First-principles data

The reaction Ti* + 4 F* + 3 H(Me2amd)(g) → Ti vacancy + TiF(Me2amd)3(g) + 3 HF(g) (Me2amd = N,N'-dimethylacetamidinate) at a top Ti atom (originally bonded to 4 O and 2 F) on fluorinated anatase TiO2(101), with 10.3 F per nm² (1.16 nm² cell) was studied in rev-vdW-DF2//r2SCAN+rVV10 (remark: r2SCAN+rVV10 missed its lab check on which materials etch), where its ΔE_overall per atom removed equals 4.71 eV.

The reaction Mg* + 2 F* + SiCl4(g) → Mg vacancy + MgFCl(g) + SiFCl3(g) at a top Mg atom (originally bonded to 3 O and 3 F) on fluorinated MgO(111), with 13.1 F per nm² (surface area of 1.22 nm² per cell) was studied in r2SCAN+rVV10 (remark: this method missed its lab check on which materials etch), where its ΔE_overall per atom removed equals 6.40 eV.

Within r2SCAN+rVV10, the reaction Hf* + 4 F* + 3 C2H6(g) → Hf vacancy + HfF(C2H5)3(g) + 3 HF(g) at a top Hf atom (originally bonded to 6 F) on HfF₄(1̄11) surface (surface area of 1.78 nm² per cell) (remark: this method missed its lab check on which materials etch) is found to have a ΔE_overall per atom removed of 10.43 eV.

The etch reaction PbF2(s) + pyridine(g) → PbF2(py)(g) (py = pyridine) of PbF₂ (bulk) [Fm-3m] was studied in HSE06-D3(BJ)//r2SCAN+rVV10 (remark: only r2SCAN+rVV10 has a lab check's verdict), where its ΔE_overall per atom removed equals 1.53 eV.

Within HSE06-D3(BJ)//r2SCAN+rVV10, the etch reaction CuCl(s) + NMe3(g) → CuCl(NMe3)(g) of bulk CuCl [F-43m] (remark: only r2SCAN+rVV10 has a lab check's verdict) is found to have a ΔE_overall per atom removed of 0.71 eV.

The reaction Y* + 3 F* + CO(g) → Y vacancy + YF3(CO)(g) at a top Y atom (originally bonded to 3 O and 3 F) on fluorinated Y₂O₃(111) surface of the bixbyite phase at a F coverage of 3.1 nm⁻² (surface area of 1.94 nm² per cell) was studied in rev-vdW-DF2//r2SCAN+rVV10 (remark: not checked against measurements), where its ΔE_overall per atom removed equals 7.34 eV.

Within RPBE//r2SCAN+rVV10, the reaction Cu* + 2 Cl* + 2 PEt3(g) → Cu vacancy + CuCl2(PEt3)2(g) at a top Cu atom (originally bonded to 4 Cl) on CuCl₂(001) surface (surface area of 1.67 nm² per cell) (remark: not checked against measurements; a lower magnetic state may exist; its electronic state is in doubt) is found to have a ΔE_overall per atom removed of -0.55 eV.

The reaction Zr* + 4 F* + 3 HCl(g) → Zr vacancy + ZrFCl3(g) + 3 HF(g) at a top Zr atom (originally bonded to 6 F; already out on the surface, 6.4 Å from its lattice site) on m-ZrO₂(1̄11) fluorinated to 18.0 F per nm² (with surface reconstruction, 1.33 nm² surface cell) was studied in ωB97M-V//r2SCAN+rVV10 (remark: r2SCAN+rVV10 missed its lab check on which materials etch; the surface has many rebuilt forms, and lower ones may exist; the surface is metastable, as it has a lower form), where its ΔE_overall per atom removed equals 3.19 eV.

The etch reaction AlF3(s) + 2 PEt3(g) → AlF3(PEt3)2(g) of AlF₃ (bulk) [R-3c] was studied in rev-vdW-DF2//r2SCAN+rVV10 (remark: only r2SCAN+rVV10 has a lab check's verdict), where its ΔE_overall per atom removed equals 0.65 eV.

The reaction Mn* + 2 Cl* + H(Me2amd)(g) → Mn vacancy + MnCl(Me2amd)(g) + HCl(g) (Me2amd = N,N'-dimethylacetamidinate) at a top Mn atom (originally bonded to 5 Cl) on MnCl₂(101̄4) surface (surface area of 1.58 nm² per cell) was studied in rev-vdW-DF2//r2SCAN+rVV10 (remark: r2SCAN+rVV10 missed its lab check on which materials etch), where its ΔE_overall per atom removed equals 2.67 eV.

Within rev-vdW-DF2//r2SCAN+rVV10, the reaction Ga* + 3 F* + 2 Si(CH3)3(OCH3)(g) → Ga vacancy + GaF(OCH3)2(g) + 2 SiF(CH3)3(g) at a top Ga atom (originally bonded to 6 F) on sixfold-coordinated site on GaF₃(011̄2) (surface area of 2.01 nm² per cell) (remark: r2SCAN+rVV10 missed its lab check on which materials etch) is found to have a ΔE_overall per atom removed of 3.03 eV.

Within r2SCAN+rVV10, the reaction Hf* + 4 Cl* + 4 iPrOH(g) → Hf vacancy + Hf(OiPr)4(g) + 4 HCl(g) at a top Hf atom (originally bonded to 4 O and 3 Cl) on chlorinated m-HfO₂(1̄11) with 9.2 Cl/nm² (surface area of 1.31 nm² per cell) (remark: this method missed its lab check on which materials etch; includes the strain of a crowded layer; may include a rearrangement of the surface) is found to have a ΔE_overall per atom removed of 2.52 eV.